DFT results

According to transition-state theory on optB88-vdW//r2SCAN+rVV10, the reaction O-H* + Ru(tmm)(CO)3 → O-Ru(CO)3(tmm·H)* (Ru(tmm)(CO)3 = tricarbonyl(trimethylenemethane)ruthenium) at a full inhibitor layer of 3-hexyne (bound by hexyne + H* → C6H11*; 2.7 per nm²), less one molecule per cell, on amorphous MoO3 with an OH density of 4.1 nm⁻², as a model of native Mo oxide (at a gas pressure of 10 Pa, in a 1.46 nm² simulation cell) (remark: not checked against measurements; a surface atom is drawn up, over an unknown barrier; an unconfirmed saddle; one patch of a glass that a learned potential made; the product can fall back, so it assumes a further step that takes 1 s; with estimated vibrations) has a log10 of net reaction events per site per second at 150 °C, disregarding competing reactions of -9.2, a log10 of net reaction events per site per second at 250 °C, disregarding competing reactions of -9.0 and a log10 of net reaction events per site per second at 350 °C, disregarding competing reactions of -9.7.